Computed values

Nd5S2Se2 (space group R-3m, #166), (0001)-oriented surface; RPBE; N adsorption energy (RPBE): -2.11 eV
orthorhombic perovskite O3SnSr (space group Pnma, #62); r²SCAN0; net spin moment: 0.00 Bohr magnetons per atom
Ba24Cr7MoO48 (space group Cm, #8); DFT-r2SCAN; ρ: 4.62 g cm⁻³; decomposition energy (negative if stable): 24 meV/atom; E_coh: 5.34 eV/atom
Na2Se3Th (space group C2/m, #12); r²SCAN+rVV10; volume per atom: 26.9 Å³/atom
Ac2LiO6Ta (space group P2_1/c, #14); DFT-r2SCAN; ρ: 9.10 g cm⁻³; decomposition energy (negative if stable): -28 meV/atom; E_coh: 6.73 eV/atom
B33 NiZr (space group Cmcm, #63), (111)-oriented surface, spin-unpolarized; r²SCAN+rVV10; surface energy γ: 2.06 J m-2
realgar (As4S4) (space group P2_1/c, #14), C_S center; r²SCAN+rVV10, against HSE06's band edges; defect acceptor level above the valence band edge: 1.45 eV; deepest defect transition level, from the nearer of the VBM and CBM: 0.81 eV; defect emission peak energy: 1.01 eV; classical capture barrier height in the configuration coordinate diagram: 0.67 eV
Al8Mg (space group I4/mmm, #139); r²SCAN+rVV10; calculated band gap: 0.00 eV